Simulation summary

Within LDA, Nb3WO8 (space group C222) is found to have a D_calc of 7.338 g/cm^3, an average nearest-neighbor distance of 1.979 Å, a unit-cell edge length a of 5.614 Å, a cell parameter along the b axis of 8.483 Å, a cell length c of 5.612 Å and a mean interatomic distance between niobium and its 6 nearest neighbouring atoms of 2.029 Å.
Within PBE, Yb2SO (space group No. 123) (remark: doubtful) is found to have a D_calc of 9.042 g/cm^3, an average nearest-neighbor distance of 2.620 Å and a mean interatomic distance between oxygen and its 6 nearest neighbouring atoms of 2.625 Å.
Within PBE, IrPtRh2Ni2Al6 (space group I4mm) is found to have a D_calc of 9.075 g/cm^3, an average nearest-neighbor distance of 2.544 Å, a unit-cell edge length a of 4.157 Å, a cell length c of 18.48 Å, a mean interatomic distance between iridium and its 14 nearest neighbouring atoms of 2.796 Å and a mean interatomic distance between platinum and its 14 nearest neighbouring atoms of 2.806 Å.
Within LDA, Se3S (space group No. 229) is found to have a D_calc of 5.600 g/cm^3, an average nearest-neighbor distance of 2.712 Å, a unit-cell edge length a of 5.423 Å, a mean interatomic distance between sulfur and its 6 nearest neighbouring atoms of 2.712 Å and a mean interatomic distance between selenium and its 6 nearest neighbouring atoms of 2.712 Å.
Within PBEsol, Na4CrSO8 (space group Amm2) is found to have a D_calc of 2.755 g/cm^3, an average nearest-neighbor distance of 1.780 Å, a unit-cell edge length a of 7.029 Å, a cell parameter along the b axis of 5.744 Å, a cell length c of 9.076 Å and a mean interatomic distance between chromium and its 4 nearest neighbouring atoms of 1.645 Å.
GaB3Sb3P (space group No. 160) was studied in PBEsol, where its D_calc equals 5.627 g/cm^3, its average nearest-neighbor distance equals 2.176 Å, its unit-cell edge length a equals 7.421 Å, its cell length c equals 9.252 Å, its mean interatomic distance between phosphorus and its 4 nearest neighbouring atoms equals 2.119 Å and its mean interatomic distance between antimony and its 4 nearest neighbouring atoms equals 2.351 Å.
Experimentally, K0.5Na0.5NbO3 (alloy, Amm2) has a density of 4.46 g/cm³ (hot-pressed, dense ceramic). Within PBE, KNaNb2O6 (space group No. 146) is found to have a D_calc of 3.942 g/cm^3, an average nearest-neighbor distance of 2.033 Å, a unit-cell edge length a of 5.450 Å, a cell length c of 16.90 Å, a mean interatomic distance between sodium and its 6 nearest neighbouring atoms of 2.537 Å and a mean interatomic distance between potassium and its 6 nearest neighbouring atoms of 2.682 Å.
GaAl4AsP4 (space group No. 82) was studied in PBEsol, where its D_calc equals 2.997 g/cm^3, its average nearest-neighbor distance equals 2.375 Å, its unit-cell edge length a equals 8.704 Å, its cell length c equals 5.506 Å, its mean interatomic distance between arsenic and its 4 nearest neighbouring atoms equals 2.445 Å and its mean interatomic distance between phosphorus and its 4 nearest neighbouring atoms equals 2.369 Å.
Within PBEsol, GeSnO2 (space group No. 8) is found to have a D_calc of 6.039 g/cm^3, an average nearest-neighbor distance of 2.114 Å and a mean interatomic distance between germanium and its 4 nearest neighbouring atoms of 2.084 Å.
Sn4Se3S (space group No. 221) was studied in PBEsol, where its D_calc equals 6.034 g/cm^3, its average nearest-neighbor distance equals 2.947 Å, its unit-cell edge length a equals 5.894 Å, its mean interatomic distance between selenium and its 6 nearest neighbouring atoms equals 2.947 Å and its mean interatomic distance between sulfur and its 6 nearest neighbouring atoms equals 2.947 Å.
GeC3 (space group No. 115) was studied in PBE, where its D_calc equals 5.154 g/cm^3, its average nearest-neighbor distance equals 1.730 Å, its mean interatomic distance between germanium and its 4 nearest neighbouring atoms equals 1.923 Å and its mean interatomic distance between carbon and its 4 nearest neighbouring atoms equals 1.751 Å.
Within PBEsol, Pt6Ag5Au (space group No. 139) is found to have a D_calc of 16.75 g/cm^3, an average nearest-neighbor distance of 2.772 Å, a unit-cell edge length a of 3.936 Å, a cell length c of 24.40 Å, a mean interatomic distance between gold and its 12 nearest neighbouring atoms of 2.851 Å and a mean interatomic distance between silver and its 12 nearest neighbouring atoms of 2.840 Å.
Within PBEsol, Cd4TeSe2S (space group No. 111) is found to have a D_calc of 5.590 g/cm^3, an average nearest-neighbor distance of 2.599 Å, a unit-cell edge length a of 6.107 Å, a cell length c of 6.111 Å, a mean interatomic distance between selenium and its 4 nearest neighbouring atoms of 2.641 Å and a mean interatomic distance between tellurium and its 4 nearest neighbouring atoms of 2.755 Å.
Within PBEsol, Li2BiNbO6 (space group C2/m) is found to have a D_calc of 5.357 g/cm^3, an average nearest-neighbor distance of 2.024 Å, a unit-cell edge length a of 5.156 Å, a cell parameter along the b axis of 9.849 Å, a cell length c of 10.29 Å and an angle β between the conventional lattice vectors a and c of 102.2 °.
Within r2SCAN, SnSi2Ge2 (space group No. 8) is found to have a D_calc of 4.472 g/cm^3, an average nearest-neighbor distance of 2.438 Å, a unit-cell edge length a of 13.48 Å, a cell parameter along the b axis of 4.062 Å, a cell length c of 9.954 Å and an angle β between the conventional lattice vectors a and c of 119.3 °.
Bi2Sb2STe4Se (space group No. 8) was studied in PBE+D3(BJ), where its D_calc equals 7.078 g/cm^3, its average nearest-neighbor distance equals 2.950 Å, its unit-cell edge length a equals 19.62 Å, its cell parameter along the b axis equals 4.229 Å, its cell length c equals 7.315 Å and its angle β between the conventional lattice vectors a and c equals 97.40 °.
BaSr3O4 (space group No. 221) was studied in PBE, where its D_calc equals 5.138 g/cm^3, its average nearest-neighbor distance equals 2.657 Å, its unit-cell edge length a equals 5.313 Å, its mean interatomic distance between barium and its 6 nearest neighbouring atoms equals 2.657 Å and its mean interatomic distance between strontium and its 6 nearest neighbouring atoms equals 2.657 Å.
Within PBE, Li4Zn3CdAs4 (space group No. 215) is found to have a D_calc of 4.737 g/cm^3, an average nearest-neighbor distance of 2.599 Å, a unit-cell edge length a of 6.064 Å, a mean interatomic distance between cadmium and its 4 nearest neighbouring atoms of 2.709 Å and a mean interatomic distance between zinc and its 4 nearest neighbouring atoms of 2.599 Å.
Within PBEsol, Hf3Zr3C5N (space group No. 157) is found to have a D_calc of 9.924 g/cm^3, an average nearest-neighbor distance of 2.290 Å, a unit-cell edge length a of 5.649 Å, a cell length c of 5.348 Å, a mean interatomic distance between nitrogen and its 6 nearest neighbouring atoms of 2.289 Å and a mean interatomic distance between carbon and its 6 nearest neighbouring atoms of 2.314 Å.
Within PBE, Pt6Si3Ge (space group C2/m) is found to have a D_calc of 14.06 g/cm^3, an average nearest-neighbor distance of 2.506 Å, a unit-cell edge length a of 12.20 Å, a cell parameter along the b axis of 3.392 Å, a cell length c of 7.575 Å and an angle β between the conventional lattice vectors a and c of 90.81 °.
Within PBEsol, HfTi2VO8 (space group No. 2) is found to have a D_calc of 5.866 g/cm^3, an average nearest-neighbor distance of 1.939 Å, a unit-cell edge length a of 4.635 Å, a cell parameter along the b axis of 5.503 Å, a cell length c of 5.506 Å and a mean interatomic distance between titanium and its 6 nearest neighbouring atoms of 1.963 Å.
Within PBEsol, CsRbPbSnCl6 (space group No. 10) is found to have a D_calc of 3.795 g/cm^3, an average nearest-neighbor distance of 2.921 Å, a unit-cell edge length a of 7.669 Å, a cell parameter along the b axis of 5.627 Å, a cell length c of 7.677 Å and an angle β between the conventional lattice vectors a and c of 90.02 °.
Within PBE, Mg3CdZn4Se8 (space group P3m1) is found to have a D_calc of 4.374 g/cm^3, an average nearest-neighbor distance of 2.518 Å, a unit-cell edge length a of 8.318 Å, a cell length c of 6.834 Å, a mean interatomic distance between cadmium and its 4 nearest neighbouring atoms of 2.651 Å and a mean interatomic distance between magnesium and its 4 nearest neighbouring atoms of 2.569 Å.
Sc8CuAg3Al4 (space group No. 221) was studied in LDA, where its D_calc equals 4.801 g/cm^3, its average nearest-neighbor distance equals 2.855 Å, its unit-cell edge length a equals 6.662 Å, its mean interatomic distance between copper and its 8 nearest neighbouring atoms equals 2.826 Å and its mean interatomic distance between silver and its 8 nearest neighbouring atoms equals 2.905 Å.